With RPA@PBEsol on r2SCAN+rVV10 geometries, we obtain for a parallel bilayer of BN midway between Ab Bc and Ab Ca stacking (sites lettered from the bottom, anions in capitals) (remark: not checked against measurements; sensitive to the layer spacing, which this method didn't relax) an energy relative to Ab Bc stacking of 4.79 meV per unit cell.